Computed values

r2SCAN on HSE06 geometries gives Cl on C's site next to interstitial H in 4H-SiC (P63mc) (4H polytype, charge +1, spin 1/2, on the quasi-cubic site of C, about C1 symmetry, nucleus: C with 4 Si at 1.86 to 1.89 Å, 4.36 Å from the atom with the most spin) (remark: in a test radical the isotropic part was over 25% off the all-electron value) a ¹³C isotropic hyperfine parameter a_iso of 44.4 MHz and a dipolar part of the ¹³C hyperfine interaction, (A∥ − A_iso)/2 of 0.99 MHz.